[HSE06 hybrid DFT] Zr3Sc3Ru2Pt4 in #139: density of states N(E) averaged over approximately EF ± 0.4 eV = 0.467 states/eV per atom
[r2SCAN meta-GGA] HgPbSe2 in #26 (remark: without LO-TO splitting): maximum zone-center phonon frequency (no LO-TO splitting) = 183 cm^-1
[rVV10] ZrWS2Te2 in #156, external pressure of 6 GPa: theoretical band gap = 0.00 eV
[PET-MAD-S 1.6 (machine-learned potential)] SnSSe in I41md, +1% uniaxial strain along [110]: strain energy = 0.302 meV atom⁻¹, longitudinal stress in uniaxial tension (+) or compression (−) = 0.414 GPa